Calculated properties

Crystal	Space group	System	Theory	Result
Ir3Zn7	C2/m	(010) surface, 7.7 Å film	DFT (PBEsol)	surface energy γ 1.73 J/m2
AgCu3Ni2Sn2	R-3m	-	r2SCAN meta-GGA	electronic DOS in a window of about ±0.2 eV centered on the Fermi energy 0.346 states/eV per atom
orthorhombic lead tin telluride PbSn₂Te₃(010) surface	No. 71	6.3 Å thick film	SCAN+rVV10	E_vac − E_CBM 3.43 eV
H4MnPO5F	P-1	neutral H vacancy (site 4 of 4), 24-atom cell, from the pure elements	rVV10	energy of formation 1.04 eV